DFT results

With DFT (PBEsol), we obtain for Al2AsIn4P5 [Pmm2] (remark: doubtful) a mean electronic relative permittivity of 10.43 and a long-wavelength refractive index (mean over directions) of 3.229.

With DFT (PBEsol), we obtain for Co6Fe5NiPt2 [P4mm] (+1.5% axial strain in the [110] direction) a density of states within about 0.4 eV of the Fermi level of 0.878 states/eV per atom, a spin polarisation near the Fermi level of -50.52 %, a largest spin moment on one atom of 2.728 μB, an energy relative to the unstrained cell of 1.706 meV/atom and a uniaxial stress, positive in tension of 3.424 GPa.

Calculations on CaNi2P2 [I4/mmm] (+1.2% axial strain in the [001] direction) with MACE-MPA-0 (machine-learned potential) yield an energy relative to the unstrained cell of 0.866 meV/atom and a uniaxial stress, positive in tension of 1.590 GPa.

With DFT (PBE), we obtain for NbO6Pb2Ru [P4/mmm] a volume of 13.2 Å³ per atom.

With HSE06@PBE, we obtain for a free-standing 2D crystal of HO3PSn (in-plane uniaxial ε = +2.25%, ⊥ shortest lattice translation, other dimensions kept constant) an electron affinity of 1.62 eV.

With DFT (PBEsol), we obtain for W3GeSi5 [Cm] (+3.6% biaxial strain in the (001) plane) a calculated band gap of 0.00 eV.

Calculations on CaMnO3 [Pnma] with r2SCAN meta-GGA (remark: not the ground state) yield a net magnetic moment of 0.60 μB per atom.

Calculations on Cd4ZnHgTe6 [Pm] with DFT (PBEsol) yield a mean electron effective mass of 0.04 electron masses.

With PET-OMat-S (machine-learned potential), we obtain for VCoSi2 [P4/mmm] a volume of 11.8 Å³ per atom.

Calculations on AgCl5Li4 [R-3m] (+1% axial strain in the [11-20] direction) with DFT (PBE) yield a lattice constant c of 45.96 Å, a density of 2.855 g/cm³, a mean distance to the nearest neighbour of 2.596 Å, a shortest distance from Li to its first shell of neighbours of 2.571 Å, a longest distance from Li to its first shell of neighbours of 2.607 Å and a mean transverse strain of -0.268 %.

With DFT (PBE), we obtain for ordered In0.25Ga0.75N [Cm] (under biaxial strain of +3% in the (100) plane, other dimensions fixed) an energy relative to the unstrained cell of 25.34 meV/atom and a mean in-plane stress, positive in tension of 9.725 GPa.

Calculations on β-InSe [P63/mmc] with PET-OMat-S+D3(BJ) (machine-learned potential) yield an elastic constant C44 of 9.31 GPa and a Poisson's ratio (Hill average) of 0.281.

Calculations on wurtzite GaP [P63mc] (+3% biaxial strain in the (11-20) plane) with PBE+D3(BJ) yield an energy relative to the unstrained cell of 20.19 meV/atom and a mean in-plane stress, positive in tension of 5.104 GPa.

With DFT-LDA, we obtain for CdNa2Se2 [Ibam] a mean electron effective mass of 0.16 electron masses.

Experiment gives SiO2 (phase not stated) a band gap of 9.0 eV (300 K). With PBE0@PBE, we obtain for silicon(IV) oxide [Fd-3m] a calculated band gap of 7.95 eV.

With r2SCAN+D3(BJ), we obtain for senarmontite (antimony sesquioxide) (-0.5% (001) biaxial strain) an energy relative to the unstrained cell of 0.250 meV/atom and a mean in-plane stress, positive in tension of -0.268 GPa.